According to HSE06, C6H12Ga4O18P6(010) surface [No. 2] (Ga-terminated, with O beneath, from the bulk band edges) has a conduction band minimum below the vacuum level of 1.88 eV.
According to HSE06, Ga3AlP4(110) surface [No. 121] (GaAlP2-terminated, with Ga2P2 beneath, from the bulk band edges) has a conduction band minimum below the vacuum level of 3.56 eV.
According to r²SCAN+rVV10, RbHgSbSe3(001) surface [No. 14] (Sb-terminated, with Se beneath, from the bulk band edges) has a conduction band minimum below the vacuum level of 3.23 eV.
At the r2SCAN level, weberite-type Pr3NbO7(001) surface (terminated by 2 O, with PrNb beneath, from the bulk band edges) (remark: 4f levels left out) shows a conduction band minimum below the vacuum level of 2.77 eV.
According to r²SCAN+rVV10, Mo3Se4S2(0001) surface [No. 156] (S-terminated, with Mo, S and Se beneath, from the bulk band edges) has a conduction band minimum below the vacuum level of 4.88 eV.
According to r²SCAN+U, the (001) surface of CoSn2O5 [Cmcm] (ending in O over SnO, from the bulk band edges) has a conduction band minimum below the vacuum level of 4.90 eV.
According to r2SCAN, the (110) surface of Be2Si2As3P [C2] (ending in half a plane of As over Be, from the bulk band edges) has a conduction band minimum below the vacuum level of 3.74 eV.
According to HSE06, Sr3GeN3(0001) surface [No. 148] (terminated by 3 Sr, with Ge beneath, from the bulk band edges) has a conduction band minimum below the vacuum level of 2.13 eV.